Calculated properties

r²SCAN run on B-Ta2O5, Mn substitutional on Ta finished: distance from the Mn atom to its nearest neighbour, O (charge -2) = 1.83 Å, displacement of the Mn atom from the lattice site (charge -2) = 0.10 Å, distance from the Mn atom to its nearest neighbour, O (charge -3) = 1.99 Å, displacement of the Mn atom from the lattice site (charge -3) = 0.04 Å
r²SCAN run on Au in Fm-3m, Ir on Au's site at the top of the slip by 1/6[11-2] on (111) (remark: not checked against measurements) finished: segregation energy (on the site nearest the fault plane, negative if bound) = 0.117 eV, segregation energy (on the lowest site near the fault, negative if bound) = 0.010 eV, change in the fault energy per 1% of sites (estimated for a dilute random solution) = 5.6 mJ/m²
r2SCAN-D4//ωB97X-D3(BJ) run on gas-phase dissociation RhMe(CO) → Rh(CO) + CH3 (remark: not checked against measurements) finished: bond dissociation energy at 0 K = 2.37 eV
r2SCAN+rVV10 run on SiH4/Si(111):OH, with each top-layer Si bonded to a single OH, non-dissociative adsorption, θ = 0.87 nm⁻² (remark: an idealized termination) finished: deformation energy of the surface = 0.01 eV, deformation energy of the adsorbate = 0.00 eV, interaction energy of the deformed adsorbate and surface = -0.21 eV, nonlocal dispersion term of the adsorption energy = -0.11 eV, zero-point energy change on adsorption = 0.04 eV, highest harmonic wavenumber of the adsorbate = 2249 cm-1
RPBE//rev-vdW-DF2 run on reaction Rh(C2H4)2(Cp)* → Rh(C2H4)(Cp)* + C2H4* on Rh(111) precovered with 10.2 O per nm², supercell area of 1.57 nm² (remark: includes a transfer of charge that depends on the cell, and is probably overstated; the reactant is unbound in this method, so this means little) finished: activation barrier from the adsorbed reactant = 0.49 eV
rev-vdW-DF2 run on Al–Cl bond cleavage (Al(CH3CH(CH2)CH3)3Cl* → Al(CH3CH(CH2)CH3)3* + Cl*) on the Al/Ni termination of NiAl(110) (remark: this method puts whole depositions too far uphill) finished: reaction energy (each species adsorbed separately) = -0.06 eV
GGA-PBEsol run on wz-GaN with a cation-site Lu concentration of 16.7%, (0001) film, 0% biaxial strain, one Ga40Lu8N48 SQS, lowest-barrier unconstrained switching path found, 48 f.u. (remark: not checked against measurements) finished: switching barrier = 95.2 meV per formula unit
HSE06 on r2SCAN+rVV10 geometries run on 180-degree domain wall on (11-20) in R3c-phase LiNbO3, Y domain wall, ε_xx = ε_yy = +2% with z along the polar axis (remark: not checked against measurements) finished: computed band gap (of a single domain, on the supercell's k-mesh) = 4.97 eV, computed band gap (with the walls, on the supercell's k-mesh) = 4.48 eV, valence band edge relative to a single domain's = 0.06 eV, conduction band edge relative to a single domain's = -0.44 eV
binary-encounter-Bethe (BEB) theory on Hartree-Fock orbitals with an ωB97M-V threshold run on gaseous SiF2(NH2)2, name: diaminodifluorosilane (remark: not checked against measurements) finished: total electron-impact ionization cross section at 12 eV = 0.233 Å², total electron-impact ionization cross section at 15 eV = 0.801 Å², total electron-impact ionization cross section at 20 eV = 2.03 Å², total electron-impact ionization cross section at 30 eV = 4.84 Å², total electron-impact ionization cross section at 50 eV = 7.69 Å², total electron-impact ionization cross section at 70 eV = 8.70 Å²
ωB97M-V/SMD//B3LYP-D4 run on second transition state in the aqueous cleavage of the Si-Si bond of SiH(GeH3)2-SiH3 (a cluster model of SiGe) by OH⁻, 3 further explicit waters, etchant at 1 mol/L, associative path; at this point: Si-Si breaks finished: Si-Si Wiberg bond order (bond to the leaving group) = 0.33, intrinsic atomic orbital charge on the central Si = 0.63 e, intrinsic atomic orbital charge on the leaving Si = -0.16 e
ωB97X-D3(BJ) run on gas-phase abstraction Ti(N(CH3)2)4 + H → Ti(CH3NCH2)(N(CH3)2)3 + H2 finished: reaction entropy at 298 K and 1 bar = 32.9 J/(mol K), zero-point contribution to the reaction enthalpy = -8.0 kJ/mol
r²SCAN run on 3C-SiC, Ge substitutional on C, electrically neutral finished: displacement of Ge from the lattice site = 0.00 Å
PBE0-D3(BJ)/SMD//B3LYP-D4 run on aqueous Si-N bond-breaking etch reaction between two HF molecules and the Si(NHSiH3)3-NH2 cluster model of SiN_x, associative mechanism, 3 additional explicit waters, preformed etchant complex at 1 mol/L (remark: this method missed its lab check; ωB97M-V's Si-N barriers are far below those from measured etch rates) finished: Gibbs energy barrier at 25 °C (largest rise from the reactants or any minimum reached first) = 35.5 kJ/mol, log10 of the Eyring rate per bond in s⁻¹ (25 °C, 1 mol/L of preassociated etchant) = 6.6
PBEsol + non-self-consistent spin-orbit coupling on rescaled r2SCAN geometries run on Ir in Fm-3m, free-standing 0.77 nm thick (100) film, 4 atomic layers, with 6.7 N atoms/nm² adsorbed in an ordered layer on the top face finished: density of states at the Fermi level (per atom of the conductor) = 1.20 states/(eV atom)
harmonic transition-state theory on RPBE//rev-vdW-DF2 run on the reaction CoH(PF3)3* → Co(PF3)3* + H* on Al/Co-terminated CoAl(110) (remark: the program warned about an electronic state; a reactant or product has no intact minimum) finished: log10 of the backward rate constant in s⁻¹ (300 °C, per site at unit coverages) = 8.2
CCSD(T)//PBE0-D3(BJ) run on the gas-phase reaction Si2Cl6 → Si(SiCl3)Cl2 + Cl finished: bond dissociation enthalpy at 298 K = 444.2 kJ/mol
HSE06 on r2SCAN geometries run on amorphous mixed oxide of indium, gallium and zinc in the atomic proportions 3:1:2, H atom (of a hydroxyl; nearest O at 0.988 and 1.65 Å; its O has Ga at 1.92 Å (which has 5 O), Zn at 1.94 Å (5 O)) at an O vacancy holding two H (charge +2; as one H on metal and a hydroxyl; the missing O was bonded to 2 In and 1 Ga; nearest metals In at 2.1 Å, In at 2.4 Å, Ga at 2.4 Å, Ga at 3.2 Å and Zn at 3.5 Å) (remark: such values missed their lab check, which had only other elements; a learned potential made the glass) finished: quadrupole coupling C_Q of ²H = 0.215 MHz, field-gradient asymmetry η = 0.03
r2SCAN+rVV10 run on parallel H-MoTe2 homobilayer along the lateral displacement pathway from AbA BcB to AbA CaC, under -4% biaxial strain, stacking listed bottom to top, anions in uppercase (remark: not checked against measurements) finished: peak interlayer shear stress = 382 MPa, 2D elastic constant C11 of one layer = 123.5 N/m, 2D elastic constant C12 of one layer = 24.7 N/m
dielectric-dependent range-separated hybrid r2SCAN run on an adatom of P on free-standing monolayer phosphorene finished: most stable charge with Fermi level in mid gap = 0.00 e, highest stable charge = 1 e, lowest stable charge = -1 e
transition-state theory on r2SCAN+rVV10 run on a-SiO2 with a surface OH coverage of 4.1 per nm², reaction O-[C8H11O2Si]* + Hf(NMe2)4 → O-Hf(NMe2)3* + [C8H11O2Si]NMe2 (Hf(NMe2)4 = tetrakis(dimethylamido)hafnium) at a full inhibitor layer of trimethoxy(phenyl)silane (bound by SiPh(OMe)3 + H* → SiC8H11O2* + CH4O; 2.1 per nm²), less one molecule per cell,, surface cell area 1.45 nm², p = 10 Pa (remark: not checked against measurements; from a constrained structure, not a true saddle; one patch of a glass that a learned potential made; the reference layer relaxed to a lower form; the slab has a lower form; with estimated vibrations) finished: log10 of the net rate per site in s⁻¹, ignoring competing reactions (150 °C) = -5.8, log10 of the net rate per site in s⁻¹, ignoring competing reactions (250 °C) = -5.6, log10 of the net rate per site in s⁻¹, ignoring competing reactions (350 °C) = -5.4
r2SCAN+rVV10//rev-vdW-DF2 run on CH3OH adsorbed on the N termination of epsilon-TaN(10-11) (remark: the same calculation in rev-vdW-DF2 missed its lab check on binding energies) finished: harmonic free energy of adsorption at 10 Pa (200 °C) = -0.45 eV, harmonic free energy of adsorption at 10 Pa (300 °C) = -0.21 eV, harmonic free energy of adsorption at 10 Pa (400 °C) = 0.03 eV
HSE run on wurtzite ZnO in P63mc, N on O's site next to interstitial H, charge +1, spin 1/2, about Cs symmetry, nucleus: O with 4 Zn at 1.89 to 2.00 Å, 3.21 Å from the atom with the most spin finished: principal ¹⁷O hyperfine value (smallest in size) = 1.56 MHz, principal ¹⁷O hyperfine value (middle in size) = 1.60 MHz, principal ¹⁷O hyperfine value (largest in size) = -21.4 MHz, core-polarization part of the isotropic ¹⁷O hyperfine coupling = 6.52 MHz
PBEsol on HSE06 geometries run on InGaZnO4 in P2/m, no. 10, Zn–Zn defect pair (Zn_Ga–Zn_Ga), Ga and Zn ordered in rows, charge -1, spin 1/2, about Cs symmetry, nucleus: In with 6 O at 2.16 to 2.21 Å, 3.28 Å from the atom with the most spin finished: quadrupole coupling eQVzz/h of ¹¹⁵In = 147 MHz, net spin on the atom (in its Voronoi cell) = -0.001 electrons
ωB97M-V//ωB97X-D3(BJ) run on gaseous MoO2I, name: iododioxomolybdenum (remark: not checked against measurements; spin-contaminated; probably a little low, as the bonds to iodine come out too short) finished: vertical electron affinity = 2.33 eV
ωB97M-V/SMD//B3LYP-D4 with 12 explicit outer waters run on [RuO2F3(H2O)]⁻ in aqueous solution, octahedral structure, 2S + 1 = 3 finished: total intrinsic atomic orbital charge on the outer waters = -0.03 e
harmonic transition-state theory on RPBE//rev-vdW-DF2 run on splitting of CH3C(CH)(O)O* into co-products CH3C(O)O* and CH* on the (10-11) face of ruthenium finished: log10 of the forward rate constant in s⁻¹ (200 °C) = 11.1, log10 of the forward rate constant in s⁻¹ (300 °C) = 11.5, log10 of the forward rate constant in s⁻¹ (400 °C) = 11.8, log10 of the backward rate constant in s⁻¹ (300 °C, per site at unit coverages) = -6.9
ωB97M-V//r2SCAN+rVV10 run on bulk ScF3 in Pm-3m, etch reaction ScF3(s) + HI(g) → ScF2I(g) + HF(g) (remark: only r2SCAN+rVV10 has a lab check's verdict) finished: overall reaction energy per atom removed = 3.96 eV
r²SCAN run on HfO2, PKA on the Hf sublattice, monoclinic baddeleyite structure, axes a < b < c, β = 99°, bonded to 7 O, 192-atom cell at 0 K, kicked along [1 0.27 -0.19], 39° from pointing at a bonded neighbour, on a line that passes 0.9 Å from the O atom 4.3 Å ahead, one trajectory after a recoil of 11.9 eV (remark: not checked against measurements) finished: energy stored in the relaxed damage = 2.84 eV
RPBE-D3//r2SCAN+rVV10 run on MoO2Cl2 adsorbed on fluorinated rutile SnO2(110), with 4.7 terminal F and 4.7 bridging F per nm², coverage 0.78 per nm², reacted: MoO2FCl2 (with F from the surface, on F and Sn) (remark: not checked against measurements; depends on the slab's thickness; other products may be lower) finished: reactive adsorption energy from the gas (negative if exothermic) = -0.36 eV
CCSD(T)//ωB97X-D3(BJ) run on gas-phase ion-pair formation e⁻ + SiH3Ph → SiH3⁻ + Ph⁺ + e⁻ (remark: not checked against measurements) finished: thermochemical threshold energy at 0 K = 11.02 eV
HSE06 on r2SCAN geometries run on amorphous mixed oxide of indium, gallium and zinc in the atomic proportions 2:1:2, O atom (bonded to 2 Ga and 1 Zn; 3.62 Å from the defect) at interstitial H (charge +1; as a hydroxyl; nearest metals Ga at 2.4 Å, In at 2.4 Å, In at 2.7 Å, Zn at 2.8 Å and Zn at 3.0 Å) (remark: such values missed their lab check; a learned potential made the glass) finished: quadrupole coupling C_Q of ¹⁷O = 4.78 MHz
r²SCAN run on a Si vacancy with added 2 H near the interface of Si3N4 on Si(001), 3.8 Å into the Si from interface 1 (remark: one site in one model; includes a wider rearrangement of the stack; not checked against measurements) finished: binding energy (positive if bound) relative to 2 free H atoms (charge +2 before and after) = 5.90 eV